{"compound": "tantalum aluminum carbide (Ta₂AlC)", "space_group": "R3m, #160", "method": "LDA", "remark": "doubtful: it includes the strain energy of another functional's geometry", "enthalpy of formation [eV/atom]": -0.57}
{"compound": "sodium silver bromide (NaAgBr₂)", "space_group": "R3̄m, #166", "method": "r2SCAN+D4", "remark": "doubtful: it includes the strain energy of another functional's geometry", "enthalpy of formation [eV/atom]": -1.24}
{"compound": "IrRh2", "space_group": "I4/mmm", "method": "HSE06", "enthalpy of formation [eV/atom]": -0.01}
{"compound": "PbGe₃Si", "space_group": "Imm2, #44", "method": "PBEsol", "enthalpy of formation [eV/atom]": 0.19}
{"compound": "CaIn₂O₄ (calcium indate)", "space_group": "Fd3̄m, #227", "method": "SevenNet-0 (machine-learned potential)", "enthalpy of formation [eV/atom]": -2.04}
{"compound": "copper silver oxide (Cu₃Ag₃O₂)", "space_group": "P1, #1", "method": "optB88-vdW", "enthalpy of formation [eV/atom]": -0.23}
{"compound": "niobium phosphide (Nb₃P₂)", "space_group": "P4/mbm, #127", "method": "PBEsol", "enthalpy of formation [eV/atom]": -0.87}
{"compound": "scheelite-type PbWO4", "space_group": "I41/a", "system": "started as I41/a", "method": "r2SCAN", "enthalpy of formation [eV/atom]": -2.09, "experiment": "formation enthalpy = -1122 kJ/mol (298 K)"}
{"compound": "Li₄HCl₂Br", "space_group": "P2/m, #10", "method": "vdW-DF3-opt2", "remark": "doubtful: it includes the strain energy of another functional's geometry", "enthalpy of formation [eV/atom]": -1.50}
{"compound": "cadmium hafnium nitride (CdHfN₂)", "space_group": "I4₁/amd, #141", "method": "r2SCAN", "enthalpy of formation [eV/atom]": -0.91}
{"compound": "Zr8AsP3", "space_group": "I4mm", "method": "MACE-MPA-0 (machine-learned potential)", "enthalpy of formation [eV/atom]": -0.97}
{"compound": "MoRh3Zn2", "space_group": "P4/mmm", "method": "r2SCAN", "enthalpy of formation [eV/atom]": -0.36}